Relaxed structures from a DFT study of these cases:
- tetraisopropoxohafnium adsorbed on a full inhibitor layer of (dimethylamino)trimethylsilane (bound by SiMe3(NMe2) → SiC5H14N* + ½ H2; 1.9 per nm²) on bare Ru(0001)
- the reaction Hf(OiPr)4 → C12H27HfO4* + H* (by C-H scission; Hf(OiPr)4 = tetraisopropoxohafnium) at a full inhibitor layer of (dimethylamino)trimethylsilane (bound by SiMe3(NMe2) → SiC5H14N* + ½ H2; 1.9 per nm²) on bare Ru(0001)
- the reaction [C5H14NSi]* + Hf(OiPr)4 → OiPr* + [C5H14NSi]Hf(OiPr)3* (Hf(OiPr)4 = tetraisopropoxohafnium) at a full inhibitor layer of (dimethylamino)trimethylsilane (bound by SiMe3(NMe2) → SiC5H14N* + ½ H2; 1.9 per nm²) on bare Ru(0001)
- tetraisopropoxohafnium adsorbed on a full inhibitor layer of (dimethylamino)trimethylsilane (bound by SiMe3(NMe2) → SiC5H14N* + ½ H2; 1.9 per nm²), less one molecule per cell, on bare Ru(0001)
- the reaction Hf(OiPr)4 → C12H27HfO4* + H* (by C-H scission; Hf(OiPr)4 = tetraisopropoxohafnium) at a full inhibitor layer of (dimethylamino)trimethylsilane (bound by SiMe3(NMe2) → SiC5H14N* + ½ H2; 1.9 per nm²), less one molecule per cell, on bare Ru(0001)

They can include metastable forms and reference structures, such as a clean host or a free molecule. Learned potentials proposed many of the starting structures, and made any amorphous part.

A slab (C27H70HfN3O4Ru100Si3), relaxed in r2SCAN+rVV10 with the first 50 atoms held:
208
Lattice="13.485 0 0 -6.7425 11.6784 0 0 0 32.5" pbc="T T F"
Ru 0 1.557 6
Ru 2.697 1.557 6
Ru 5.394 1.557 6
Ru 8.091 1.557 6
Ru 10.788 1.557 6
Ru -1.349 3.893 6
Ru 1.348 3.893 6
Ru 4.045 3.893 6
Ru 6.742 3.893 6
Ru 9.439 3.893 6
Ru -2.697 6.229 6
Ru 0 6.229 6
Ru 2.697 6.229 6
Ru 5.394 6.229 6
Ru 8.091 6.229 6
Ru -4.046 8.564 6
Ru -1.349 8.564 6
Ru 1.348 8.564 6
Ru 4.045 8.564 6
Ru 6.742 8.564 6
Ru -5.394 10.9 6
Ru -2.697 10.9 6
Ru 0 10.9 6
Ru 2.697 10.9 6
Ru 5.394 10.9 6
Ru 1.348 0.779 8.126
Ru 4.045 0.779 8.126
Ru 6.742 0.779 8.126
Ru 9.439 0.779 8.126
Ru 12.136 0.779 8.126
Ru 0 3.114 8.126
Ru 2.697 3.114 8.126
Ru 5.394 3.114 8.126
Ru 8.091 3.114 8.126
Ru 10.788 3.114 8.126
Ru -1.349 5.45 8.126
Ru 1.348 5.45 8.126
Ru 4.045 5.45 8.126
Ru 6.742 5.45 8.126
Ru 9.439 5.45 8.126
Ru -2.697 7.786 8.126
Ru 0 7.786 8.126
Ru 2.697 7.786 8.126
Ru 5.394 7.786 8.126
Ru 8.091 7.786 8.126
Ru -4.046 10.121 8.126
Ru -1.349 10.121 8.126
Ru 1.348 10.121 8.126
Ru 4.045 10.121 8.126
Ru 6.742 10.121 8.126
Ru 2.694 1.565 10.239
Ru 5.398 1.569 10.246
Ru 8.096 1.559 10.25
Ru 9.439 3.887 10.249
Ru -2.688 6.22 10.245
Ru -0.001 6.228 10.249
Ru -1.339 8.561 10.239
Ru 4.044 8.567 10.25
Ru 6.734 8.559 10.242
Ru 5.384 10.896 10.247
Ru 0.008 1.567 10.253
Ru 10.784 1.558 10.254
Ru -1.339 3.888 10.252
Ru 1.348 3.885 10.26
Ru 4.047 3.892 10.25
Ru 6.742 3.903 10.257
Ru 2.697 6.227 10.257
Ru 5.402 6.232 10.26
Ru 8.078 6.229 10.251
Ru -4.058 8.571 10.252
Ru 1.342 8.569 10.26
Ru -5.382 10.909 10.253
Ru -2.697 10.885 10.252
Ru 0.006 10.887 10.251
Ru 2.688 10.895 10.255
Ru 12.132 0.75 12.301
Ru 1.306 0.757 12.34
Ru 4.04 0.767 12.299
Ru 6.726 0.8 12.299
Ru 9.447 0.805 12.295
Ru 2.722 3.119 12.294
Ru 5.364 3.131 12.288
Ru 8.111 3.091 12.295
Ru 10.759 3.107 12.292
Ru 4.028 5.441 12.294
Ru -1.318 5.468 12.284
Ru 1.357 5.472 12.293
Ru 9.469 5.452 12.295
Ru -2.697 7.796 12.3
Ru -0.007 7.76 12.292
Ru 2.716 7.769 12.292
Ru 5.373 7.807 12.294
Ru 8.136 7.759 12.337
Ru -4.047 10.121 12.3
Ru 4.049 10.091 12.289
Ru 6.757 10.109 12.299
Ru -1.347 10.167 12.337
Ru 0.006 3.152 12.405
Ru 6.707 5.445 12.409
Ru 1.377 10.092 12.409
C 9.224 6.914 14.03
C -1.162 11.521 14.034
C 0.059 0.278 14.061
H 12.408 0.5 14.176
H 6.357 0.703 14.162
H 9.582 5.811 14.154
H 4.665 0.298 14.471
H -3.406 7.479 14.462
H 6.877 10.941 14.503
N 0.006 3.159 14.723
N 1.327 10.058 14.749
H 11.436 2.611 14.848
H -1.73 4.353 14.811
N 6.713 5.502 14.756
H 8.719 0.398 14.923
H 3.071 2.083 14.877
H 6.436 3.415 14.866
H 8.131 3.921 14.895
H 1.866 4.173 14.923
H 4.68 4.958 14.938
H 0.437 5.216 14.908
H 4.968 6.704 14.931
H 1.169 7.941 14.888
H -1.189 8.018 14.947
H 2.819 8.576 14.917
H 3.269 10.869 14.879
H 6.23 8.698 14.969
C -1.372 3.395 15.206
Si 0.646 1.553 15.29
C 7.128 4.172 15.254
C 0.836 4.26 15.271
C 5.354 5.749 15.29
Si 7.857 6.813 15.289
C 1.793 8.752 15.265
Si -0.383 10.378 15.282
C 2.266 11.078 15.267
C 2.462 1.672 15.688
C 6.96 8.389 15.721
C -1.266 8.792 15.715
H -2.329 9.031 15.834
H 7.713 9.182 15.79
H 2.828 0.66 15.895
H -1.404 3.431 16.303
H 7.113 4.136 16.352
H 0.813 4.26 16.369
H 5.353 5.741 16.391
H 1.79 8.738 16.366
H 2.299 11.064 16.366
H 2.597 2.283 16.586
H 6.467 8.302 16.693
H -0.899 8.397 16.668
H 6.832 0.657 16.795
H 9.299 5.381 16.767
H 12.251 1.002 16.882
C 8.658 6.255 16.904
C -0.323 11.329 16.908
C -0.157 1.171 16.952
H 0.295 0.255 17.346
H 4.773 3.062 17.325
H 9.291 7.073 17.264
H -1.355 11.437 17.257
H -1.135 5.645 17.426
H 3.952 8.227 17.521
H 0.024 1.966 17.684
H 7.934 6.029 17.693
H 0.234 10.816 17.696
C 4.501 3.257 18.373
O 3.29 3.985 18.366
H 5.7 5.049 18.532
C -0.961 5.521 18.505
C 4.404 8.326 18.511
H 1.775 9.178 18.509
H 3.518 1.347 18.606
H -1.846 3.549 18.572
H 5.163 7.549 18.621
H 4.894 9.3 18.572
O 0.348 5.019 18.672
H -0.332 7.568 18.802
H 10.502 4.87 18.901
H 6.562 3.565 18.975
C 5.601 4.081 19.027
H -2.075 7.31 19.003
H 5.221 1.35 19.098
C 4.299 1.934 19.093
C -1.961 4.52 19.058
C -1.088 6.877 19.18
Hf 2.12 5.1 19.437
O 2.753 6.907 19.498
C 2.267 9.246 19.482
C 3.343 8.179 19.589
H 2.696 10.246 19.581
H 3.997 2.122 20.127
H 5.362 4.256 20.081
H -1.798 4.386 20.13
H -0.946 6.771 20.26
H 1.512 9.11 20.258
H 3.824 8.257 20.575
O 2.108 4.424 21.229
H -0.076 3.02 21.851
H 2.192 1.881 22.071
H -0.261 4.703 22.371
C 1.755 3.944 22.503
C 0.248 3.762 22.585
H 3.577 2.802 22.68
C 2.502 2.651 22.782
H 2.064 4.699 23.24
H -0.052 3.423 23.578
H 2.296 2.293 23.792
